Computed values

| compound | space group | case | theory | remark | result |
|---|---|---|---|---|---|
| 3R-NbSe2 | R3m | dilute B solute on Se's site | r²SCAN+rVV10 | - | heat of solution at saturation 2.92 eV; change of volume 0.8 Å³ per solute atom |
| orthorhombic BeSiN2 | Pna21 | N vacancy, site 4a at 0.08 0.62 0.37, in the growth that favours it most | r²SCAN with HSE06 band edges | - | formation energy with Fermi level at valence band top (charge -3) 20.82 eV |
| LaInS₃ | Pnma, no. 62 | lanthanum vacancy, growth conditions giving the lowest defect formation energy | r²SCAN with HSE06 band edges | further charges may be stable | formation energy with Fermi level in mid gap 0.93 eV |
| CsDyCdTe₃ | Cmcm, no. 63 | (010) facet, terminated by half a layer of Cs, with 2 Te beneath, from the bulk band edges | r²SCAN+rVV10 | 4f levels left out | ionization potential 2.84 eV |
| lithium tantalate | - | oxygen vacancy (V_O) diffusion, rhombohedral, +2 charge state | HSE06 | not checked against measurements | migration barrier (one hop, over the shortest distance, 2.72 Å) 0.89 eV |
| Na2MnGeO4 | Pc | (010) surface, ending in NaMnO over O, O and Ge, from the bulk band edges | HSE06 | - | ionization potential 5.41 eV |
| IGZO | P2/m, no. 10 | vacancy–nitrogen complex (V_Ga–N_O), ordered alloy structure | HSE06 | the host may rearrange around N_O–v_Ga(+2); the host may rearrange around N_O(+2); the host may rearrange around v_Ga(0); v_Ga can rearrange into a lower defect | binding energy (positive if they attract) (N_O(+2) + v_Ga(0) → N_O–v_Ga(+2)) 6.02 eV |
| Cs₃MnO₃ | P-1, no. 2 | (001) facet, O-terminated, with Cs beneath, from the bulk band edges | HSE06 | The ionisation energy lies outside the usual range, so it may be wrong | ionization potential 2.26 eV |
| zinc-blende ZnS | F-43m | Ag on Zn's site next to a vacancy of Zn | HSE06 | Ag_Zn–v_Zn(+1) can rearrange into a lower defect; the host may rearrange around Ag_Zn–v_Zn(+1); Ag_Zn–v_Zn can rearrange into a lower defect; the host may rearrange around v_Zn(+1) | binding energy (positive if they attract) (Fermi level at the valence band's top) 0.50 eV |
| CdZnTe₂ | R3m, no. 160 | tellurium-on-cadmium antisite defect, growth conditions giving the lowest defect formation energy | r²SCAN+rVV10 with HSE06 band edges | - | formation energy with Fermi level in mid gap 1.74 eV |
| Mn4Al11 | P-1 | (100) surface, ending in Al over 2 Al | r2SCAN | - | work function 4.35 eV |
| Y(SeO3)F | P21/m | interstitial H, in the growth that favours it most | r²SCAN with HSE06 band edges | - | formation energy with Fermi level in mid gap 1.41 eV |
| SrGd₂O₄ | Pnma, no. 62 | (100) facet, terminated by half a layer of Sr, with O, O and Gd beneath, from the bulk band edges | HSE06 | - | electron affinity -0.30 eV |
| CdIn4Sb4S | R3m | - | r²SCAN+rVV10 | - | volume 32.9 Å³ per atom |
| Na3Sn2ClF6 | R-3c | Tb on Na's site, site 12c at 0 0 0.18, in the growth that favours it most | r²SCAN with HSE06 band edges | further charges may be stable | formation energy with Fermi level in mid gap 1.49 eV |
| Sr₂ScF₇ | P2₁/c, no. 14 | neutral fluorine vacancy, 4e (0.38, 0.57, 0.63), F-rich environment | r2SCAN | - | defect formation energy 6.61 eV |
| KCaBe₂(BO₃)₂F | P-31c, no. 163 | (0001) facet, KF-terminated, with Be beneath, from the bulk band edges | HSE06 | - | electron affinity -1.57 eV |
| Ag₃BiSe₄ | C2/m, no. 12 | neutral selenium vacancy, Wyckoff position 4h (0, 0.24, 0.5), in the Se-rich limit | r2SCAN | - | defect formation energy 0.86 eV |
| lanthanum fluoride molybdate | C2/m, no. 12 | (11-1) facet, O-terminated, with MoO and O beneath, from the bulk band edges | r2SCAN | - | ionization potential 9.26 eV |
| CaCu2Si2 | I4/mmm | (001) surface, ending in half a plane of Ca over Si | r2SCAN | - | surface energy 1.62 J/m² |
| perovskite-type TmRh₃B | - | (111) facet, terminated by half a layer of B, with TmRh₃ beneath | r2SCAN | - | tensile surface stress averaged over directions 1.9 N/m |
| ScGa₇N₈ | Cm, no. 8 | (001) facet, Ga₂N₂-terminated, with Ga₂N₂ and Ga₂N₂ beneath, from the bulk band edges | r2SCAN | - | electron affinity 3.75 eV |
| strontium orthogermanate | Fddd, no. 70 | nitrogen incorporated on the oxygen sublattice | r²SCAN with HSE06 band edges | - | emission width at 300 K (hole capture at charge -1) 0.62 eV |
| L12 Pd₃Sn | Pm-3m, no. 221 | (110) facet, terminated by half a layer of PdSn, with 2 Pd beneath | r2SCAN | - | outer atoms move out from slab middle (Pd) -0.11 Å; outer atoms move out from slab middle (Sn) -0.20 Å |